| Compound | System | Theory | Electron affinity χ [eV] |
|---|---|---|---|
| chromium(III) iodide (CrI3) | nanosheet | WC | 4.57 |
| β-LiAsSe2(010) surface | 5.4 Å thin film | PBE | 4.22 |